rev-vdW-DF2 run on surface scission of the Al–N(CH3)2 bond, Al(N(CH3)2)* → Al* + N(CH3)2*, on NiAl(110) with mixed Al/Ni termination (remark: the saddle has no imaginary mode on a rigid slab) finished: length of the breaking Al-N bond in the transition state = 4.00 angstrom, net atomic Bader charges summed over the adsorbate in the transition state = -0.01 e, E_ZPE(TS) − E_ZPE(IS) = -0.04 eV
rev-vdW-DF2 run on surface step Al(Me-amd)(CH3)2* → Al(CH3)2* + Me-amd* on the Al/Sc-terminated Al3Sc(111) surface, Me-amd: N,N'-dimethylacetamidinate finished: length of the breaking Al-N bond in the transition state = 2.49 angstrom, rigid-slab imaginary frequency at the first-order saddle point, given as a positive number = 128 cm⁻¹, net atomic Bader charges summed over the adsorbate in the transition state = -1.25 e, E_ZPE(TS) − E_ZPE(IS) = -0.03 eV
rev-vdW-DF2 run on surface reaction Al(N(CH3)2)(C2H5)(ads) → Al(C2H5)(ads) + N(CH3)2(ads) on the Al termination of Al3Ta(110) finished: length of the breaking Al-N bond in the transition state = 2.98 angstrom, rigid-slab imaginary frequency at the first-order saddle point, given as a positive number = 152 cm⁻¹, net atomic Bader charges summed over the adsorbate in the transition state = -0.56 e, E_ZPE(TS) − E_ZPE(IS) = -0.04 eV
rev-vdW-DF2 run on the reaction Al(N(CH3)2)(CH3)* → Al(CH3)* + N(CH3)2* on Mo(321) finished: length of the breaking Al-N bond in the transition state = 2.33 angstrom, rigid-slab imaginary frequency at the first-order saddle point, given as a positive number = 125 cm⁻¹, net atomic Bader charges summed over the adsorbate in the transition state = 0.03 e, E_ZPE(TS) − E_ZPE(IS) = -0.01 eV
rev-vdW-DF2 run on reaction Al(N(CH3)2)3I* → Al(N(CH3)2)2I* + N(CH3)2* on Al-terminated θ-CuAl2(001) (remark: DFT didn't follow the whole path) finished: length of the breaking Al-N bond in the transition state = 2.00 angstrom, rigid-slab imaginary frequency at the first-order saddle point, given as a positive number = 7 cm⁻¹, net atomic Bader charges summed over the adsorbate in the transition state = -1.03 e, E_ZPE(TS) − E_ZPE(IS) = -0.03 eV
rev-vdW-DF2 run on formation of HN(CH3)2* and Al* from Al(N(CH3)2)* and H* on the Al/Ir-terminated (110) surface of IrAl (remark: the saddle has no imaginary mode on a rigid slab; the saddle is only one stage's, and another may be higher; DFT didn't follow the whole path) finished: length of the breaking Al-N bond in the transition state = 2.95 angstrom, N-H bond length in the transition state (forming bond) = 1.03 angstrom, net atomic Bader charges summed over the adsorbate in the transition state = 1.11 e, E_ZPE(TS) − E_ZPE(IS) = 0.14 eV
rev-vdW-DF2 run on dissociation of adsorbed AlH3(N(CH3)3) into adsorbed AlH3 and adsorbed N(CH3)3 on Al/Co-terminated CoAl(110) (remark: it probably has a faster way to split) finished: length of the breaking Al-N bond in the transition state = 3.66 angstrom, rigid-slab imaginary frequency at the first-order saddle point, given as a positive number = 28 cm⁻¹, net atomic Bader charges summed over the adsorbate in the transition state = 0.38 e, E_ZPE(TS) − E_ZPE(IS) = -0.10 eV
rev-vdW-DF2 run on reaction Al(N(CH3)2)(Me-amd)* → Al(N(CH3)2)* + Me-amd* on Al-terminated RuAl(100), Me-amd: N,N'-dimethylacetamidinate finished: length of the breaking Al-N bond in the transition state = 3.47 angstrom, rigid-slab imaginary frequency at the first-order saddle point, given as a positive number = 53 cm⁻¹, net atomic Bader charges summed over the adsorbate in the transition state = -1.59 e, E_ZPE(TS) − E_ZPE(IS) = 0.03 eV
rev-vdW-DF2 run on reaction AlH2(N(CH3)3)* → AlH2* + N(CH3)3* on Al-terminated γ-TiAl(110) finished: length of the breaking Al-N bond in the transition state = 3.04 angstrom, rigid-slab imaginary frequency at the first-order saddle point, given as a positive number = 46 cm⁻¹, net atomic Bader charges summed over the adsorbate in the transition state = -0.62 e, E_ZPE(TS) − E_ZPE(IS) = -0.05 eV
rev-vdW-DF2 run on Al(N(CH3)3) dissociation to Al + N(CH3)3 (all species adsorbed on Rh(111)) finished: length of the breaking Al-N bond in the transition state = 3.31 angstrom, rigid-slab imaginary frequency at the first-order saddle point, given as a positive number = 73 cm⁻¹, net atomic Bader charges summed over the adsorbate in the transition state = 1.24 e, E_ZPE(TS) − E_ZPE(IS) = -0.08 eV
rev-vdW-DF2 run on Al(N(CH3)3) dissociation to Al + N(CH3)3 (all species adsorbed on Ru(0001)) finished: length of the breaking Al-N bond in the transition state = 3.32 angstrom, rigid-slab imaginary frequency at the first-order saddle point, given as a positive number = 79 cm⁻¹, net atomic Bader charges summed over the adsorbate in the transition state = 1.05 e, E_ZPE(TS) − E_ZPE(IS) = -0.08 eV
rev-vdW-DF2 run on the reaction Al(N(CH3)2)F* → AlF* + N(CH3)2* on Al-terminated Al3Ti(110) finished: length of the breaking Al-N bond in the transition state = 2.94 angstrom, rigid-slab imaginary frequency at the first-order saddle point, given as a positive number = 150 cm⁻¹, net atomic Bader charges summed over the adsorbate in the transition state = -0.94 e, E_ZPE(TS) − E_ZPE(IS) = -0.04 eV